Simulation summary

Within rVV10, TiSHCl [R3m] (+1.6% biaxial strain in the (0001) plane, other dimensions held) is found to have a conduction-band effective mass of 2.07 m_0. Within HSE06+D3, trigonal PtHf3S8 [P-3m1, No. 164] is found to have a volume of 21.7 A^3/atom. tetragonal Ag4PdCa5 [P4/mmm, No. 123] (-0.5% [100] uniaxial strain) was studied in r2SCAN, where its volume equals 24.3 A^3/atom. Within HSE12s+SOC, tetragonal Al4Ni2PtIr [I4mm, No. 107] (+1.5% [110] uniaxial strain) is found to have a theoretical band gap of 0.00 eV. Au3TaSe4 [Ima2] was studied in LDA (remark: doubtful: it includes the strain energy of another functional's geometry), where its relative energy vs. P-43m ordering equals 99.34 meV/atom. Within r²SCAN+rVV10, hexagonal NiPtFe4 [P6/mmm, No. 191] (remark: doubtful) is found to have a volume of 12.3 A^3/atom. Within PET-OMAD-S (machine-learned potential), PdZn4 [Immm] is found to have a lowest zone-centre optic mode frequency (negative when imaginary) of 88.10 cm^-1. LiPtPd2 [P4/mmm] was studied in HSE06, where its theoretical band gap equals 0.00 eV. Within v2-sregTM, Pt9AuSn2 [P4/mmm] (+3% biaxial strain in the (001) plane, other dimensions held) is found to have an electronic density of states near the Fermi level (within about 0.4 eV) of 0.850 states/eV per atom. tetragonal CCl4 [I-42m, No. 121] was studied in LDA, where its conduction-band effective mass equals 1.39 m_0. Within LDA, cubic SnPtCa [P213, No. 198] is found to have an electronic density of states near the Fermi level (within about 0.4 eV) of 0.519 states/eV per atom. RbSc2TlSe4 [P-6m2] (on the lattice of RbY2TlSe4) was studied in rSCAN, where its conduction-band effective mass equals 1.12 m_0. Within WC, tetragonal TiLi4S4 [I-42m, No. 121] is found to have a volume of 20.3 A^3/atom. Within HSE06, rhombohedral Mn2BeMgTe4 [R3m, No. 160] (remark: not the ground state) is found to have a theoretical density of 4.460 g cm⁻³, an average nearest-neighbour interatomic distance of 2.652 Å, a cell parameter a of 4.386 Å, a lattice parameter c of 43.83 Å and an average distance from the Be site to its 4 nearest neighbors of 2.580 Å. tetragonal GaZnCo2Pt2Hf2 [P-4m2, No. 115] (at 6 gigapascals) was studied in LDA, where its magnetic moment per atom equals 0.00 μB per atom. Within PBEsol, triclinic ordered CuAl0.25Ga0.75O2 [P1, No. 1] is found to have a volume of 11.5 A^3/atom. trigonal Mo4W3Nb2 [P-3m1, No. 164] was studied in TM, where its electronic density of states near the Fermi level (within about 0.2 eV) equals 0.401 states/eV per atom. tetragonal BiTi2Sc2Sb [I4mm, No. 107] was studied in r2SCAN, where its C33 equals 169.4 GPa, its C44 equals 47.84 GPa, its ν_VRH equals 0.275, its longitudinal sound velocity v_l (polycrystalline) equals 4.830 km s⁻¹, its v_t (polycrystal) equals 2.690 km s⁻¹ and its Debye temperature Θ_D from the average sound velocity equals 320.6 K. Within r²SCAN+rVV10, orthorhombic MgPbSe2 [Amm2, No. 38] is found to have a theoretical band gap of 0.94 eV. monoclinic Ge7C3 [Cm, No. 8] was studied in r2SCAN (remark: doubtful), where its electronic density of states near the Fermi level (within about 0.2 eV) equals 0.076 states/eV per atom. Within PBEsol, tetragonal Cd2Pd5Cu [I4/mmm, No. 139] is found to have a volume of 15.2 A^3/atom. Within LDA (VWN), orthorhombic NiCoRuV [Pmmm, No. 47] is found to have an electronic density of states near the Fermi level (within about 0.2 eV) of 1.006 states/eV per atom, an average band velocity magnitude at E_F of 2.703 10⁵ m/s, a degree of spin polarisation around E_F of 5.14 % and a largest single-site spin moment (m_max) of 0.354 μB. monoclinic ordered WS0.75Se1.25 [Pm, No. 6] ((001) in-plane biaxial strain of -1.6%) was studied in GFN1-xTB (tight binding) (remark: doubtful: it relaxed to a cell whose proportions differ from the given one's by over 8%), where its harmonic average of the effective mass of holes over crystal directions equals 0.834 m_0, its E(ε) − E(0) equals 6.413 meV/atom and its average in-plane normal stress (+ tensile, − compressive) equals -3.661 GPa. Within HSEsol, monoclinic Pt3S3TeSe2 [Cm, No. 8] ((001) in-plane biaxial strain of -1.6%) is found to have an electronic density of states near the Fermi level (within about 0.2 eV) of 0.107 states/eV per atom.